Computed values

When Pu4BiSb3 (space group Pm-3m) is calculated with rVV10, the density of states within about 0.2 eV of the Fermi energy is 3.088 states/eV per atom, the spin polarization near the Fermi level is 94.61 % and the largest atomic spin magnetic moment is 4.951 Bohr magnetons.
When GeSnC (space group I-4m2) is calculated with r2SCAN meta-GGA, the density of states within about 0.2 eV of the Fermi energy is 0.269 states/eV per atom.
We ran optPBE-vdW on Ba2Mn2Rh2As3P (space group C2) (at 1.5 GPa) and found that its density of states within about 0.2 eV of the Fermi energy is 0.575 states/eV per atom.
When Sc3FeGa3Ge2 (space group P-62m) (+2% biaxial strain in the (10-10) plane, other dimensions held) is calculated with DFT (PBEsol), the density of states within about 0.2 eV of the Fermi energy is 0.361 states/eV per atom, the energy relative to the unstrained structure is 9.980 meV atom⁻¹ and the mean in-plane normal stress in the tension-positive convention is 4.673 GPa.
We ran r2SCAN meta-GGA on NbTiMoCo (space group P4mm) (fixed HfTiMoCo cell) and found that its density of states within about 0.2 eV of the Fermi energy is 0.780 states/eV per atom and its Fermi-surface average of v_F is 2.447 10⁵ m/s.
We ran SCAN on Lu2Mo2C3 (space group C2/m) (biaxially strained by +0.75% in the (001) plane) and found that its density of states within about 0.2 eV of the Fermi energy is 0.300 states/eV per atom.
When Cu6SbSn (space group P-6m2) is calculated with HISS, the density of states within about 0.2 eV of the Fermi energy is 0.158 states/eV per atom.
We ran DFT (PBEsol) on Fe5PtCoNi3 (space group P4mm) (+1.6% biaxial strain in the (001) plane) and found that its density of states within about 0.2 eV of the Fermi energy is 0.903 states/eV per atom, its spin polarization near the Fermi level is -57.72 %, its largest atomic spin magnetic moment is 2.703 Bohr magnetons, its energy relative to the unstrained structure is 3.934 meV atom⁻¹ and its mean in-plane normal stress in the tension-positive convention is 2.811 GPa.
When MgTi3Co4 (space group R-3m) is calculated with r2SCAN meta-GGA (remark: doubtful), the density of states within about 0.2 eV of the Fermi energy is 0.329 states/eV per atom, the spin polarization near the Fermi level is 85.99 % and the largest atomic spin magnetic moment is 1.179 Bohr magnetons.
We ran DFT (PBEsol) on Sc2Mn2Ga2C (space group C2/m) (at 10 GPa) and found that its density of states within about 0.2 eV of the Fermi energy is 0.548 states/eV per atom.
We ran r2SCAN meta-GGA on TiAu2 (space group I4/mmm) and found that its density of states within about 0.2 eV of the Fermi energy is 0.458 states/eV per atom, its Fermi-surface average of v_F is 3.291 10⁵ m/s, its spin polarization near the Fermi level is 45.16 % and its largest atomic spin magnetic moment is 0.440 Bohr magnetons.
When a sheet of ZrSnSe4 (-0.5% biaxial strain in its plane) is calculated with r2SCAN+rVV10, the density of states within about 0.2 eV of the Fermi energy is 0.136 states/eV per atom.
We ran r2SCAN meta-GGA on Eu2BiSb2 (space group Immm) (under uniaxial strain of +1% in the [010] direction) and found that its density of states within about 0.2 eV of the Fermi energy is 1.392 states/eV per atom, its spin polarization near the Fermi level is 79.16 % and its largest atomic spin magnetic moment is 6.467 Bohr magnetons.
We ran DFT-LDA on Zn2Pd6B (space group Fm-3m) (fixed Mg2Pd6B cell) and found that its density of states within about 0.2 eV of the Fermi energy is 0.458 states/eV per atom.
We ran mBEEF on La2Au3Al4Ge (space group P-4m2) and found that its density of states within about 0.2 eV of the Fermi energy is 0.379 states/eV per atom.
When NaZr2Cl6 (space group P-31m) is calculated with DFT (PBEsol), the density of states within about 0.2 eV of the Fermi energy is 0.900 states/eV per atom.
When WRhNiAg (space group P4mm) is calculated with optPBE-vdW, the density of states within about 0.2 eV of the Fermi energy is 1.244 states/eV per atom and the Fermi-surface average of v_F is 2.682 10⁵ m/s.
When Nb2GeAs3 (space group P-4m2) is calculated with r2SCAN meta-GGA, the density of states within about 0.2 eV of the Fermi energy is 0.243 states/eV per atom.
We ran r2SCAN meta-GGA on Sc4Au3Zn (space group P4/mmm) and found that its density of states within about 0.2 eV of the Fermi energy is 0.606 states/eV per atom.
When AuNiSn (space group P-62m) (biaxially strained by +1.6% in the (11-20) plane) is calculated with WC, the density of states within about 0.2 eV of the Fermi energy is 0.581 states/eV per atom.
When Ta2V3W (space group R-3m) (biaxially strained by -2% in the (11-20) plane) is calculated with HSE06 hybrid DFT, the density of states within about 0.2 eV of the Fermi energy is 0.253 states/eV per atom, the energy relative to the unstrained structure is 15.71 meV atom⁻¹ and the mean in-plane normal stress in the tension-positive convention is -8.405 GPa.
When ScB3N4 (space group Imm2) is calculated with DFT-LDA, the density of states within about 0.2 eV of the Fermi energy is 0.206 states/eV per atom.
When CsCl-type ruthenium monoaluminide ([001], [110] shear strain component = +4.5%) is calculated with LAK, the density of states within about 0.2 eV of the Fermi energy is 0.767 states/eV per atom, the Fermi-surface average of v_F is 5.655 10⁵ m/s, the energy relative to the unstrained structure is 11.07 meV atom⁻¹ and the tangential stress is 5.820 GPa.
We ran HSE06 hybrid DFT on Li3BiSe4 (space group Cmmm) and found that its density of states within about 0.2 eV of the Fermi energy is 0.166 states/eV per atom.
When PdInF6 (space group C2/m) is calculated with mTASK (remark: doubtful: the average over energy may be far from the value at the Fermi level itself, and can even change the other way), the density of states within about 0.2 eV of the Fermi energy is 0.644 states/eV per atom.
We ran DFT-LDA on 1T-zirconium(IV) telluride and found that its density of states within about 0.2 eV of the Fermi energy is 0.331 states/eV per atom and its Fermi-surface average of v_F is 4.372 10⁵ m/s.
We ran LDA (VWN) on Cr3IrN (space group Pm-3m) and found that its density of states within about 0.2 eV of the Fermi energy is 1.335 states/eV per atom and its largest atomic spin magnetic moment is 0.000 Bohr magnetons.
When IrRh2Fe3Co2 (space group Fmmm) is calculated with r2SCAN meta-GGA, the density of states within about 0.2 eV of the Fermi energy is 0.871 states/eV per atom, the spin polarization near the Fermi level is -23.45 % and the largest atomic spin magnetic moment is 3.028 Bohr magnetons.
We ran r2SCAN meta-GGA on TiCrIr6 (space group P4/mmm) and found that its density of states within about 0.2 eV of the Fermi energy is 0.708 states/eV per atom, its spin polarization near the Fermi level is 31.88 % and its largest atomic spin magnetic moment is 2.207 Bohr magnetons.
We ran DFT (PBEsol) on Co3CuAl2 (space group P3m1) (at 6 GPa) and found that its density of states within about 0.2 eV of the Fermi energy is 0.961 states/eV per atom, its spin polarization near the Fermi level is -44.95 % and its largest atomic spin magnetic moment is 1.287 Bohr magnetons.
We ran HSE06 hybrid DFT on Au2GeSe3 (space group Imm2) and found that its density of states within about 0.2 eV of the Fermi energy is 0.126 states/eV per atom.
When Ir3Si2 (space group P-3m1) (+2% biaxial strain parallel to (0001), zero out-of-plane strain) is calculated with HSE06 hybrid DFT, the density of states within about 0.2 eV of the Fermi energy is 0.175 states/eV per atom.